First-principles data

lone copper adatom at a B step on Cu(111) whose edge has aluminum in every second site by transition-state theory on PBEsol with r²SCAN+rVV10's prefactor (remark: the same calculation in r2SCAN+rVV10 missed its lab check on barriers; the added element's arrangement is assumed) → rate per path of hopping along the step's foot (25 °C) 690000 s⁻¹, rate per path of hopping along the step's foot (100 °C) 1.4e+07 s⁻¹, rate per path of hopping along the step's foot (250 °C) 4.6e+08 s⁻¹, rate per path of hopping along the step's foot (400 °C) 3.1e+09 s⁻¹